First-principles data

Compound	Space group	System	Method	Remark	Result
Ba2Ta2O7	Cmcm, no. 63	temp. 300 K	r2SCAN meta-GGA	-	lattice contribution to the thermal conductivity 3.5 W/m·K; κ_L (isotopically pure) 3.5 W/m·K; lattice thermal conductivity κ_L for 100 nm grains 2.8 W/m·K; thermal diffusivity of the lattice 1.5 mm²/s; volumetric heat capacity at constant volume 2.24 MJ/(m³ K); anharmonic phonon line width in % of frequency (heat-capacity-weighted average) 2.9
wurtzite-stannite Cu2HgGeS4	Pmn21, no. 31	-	r2SCAN+SOC	The undoped crystal's own electrons and holes change the coefficient by 10 μV/K or more up to 10¹⁹ per cm³ at 600 K and up to 10²⁰ at 900 K, and the second set's often at heavier doping and lower temperature too. Those values, of which some even have their sign reversed, hang on the gap, and on giving electrons and holes the same relaxation time. r2SCAN usually makes a gap too narrow. HSE06 gives these bands a gap of 1.18 eV	intrinsic conductivity normalised by the relaxation time τ at 300 K 0.0017 ×10¹⁸ per Ω m s; intrinsic conductivity normalised by the relaxation time τ at 600 K 0.14 ×10¹⁸ per Ω m s; intrinsic conductivity normalised by the relaxation time τ at 900 K 0.77 ×10¹⁸ per Ω m s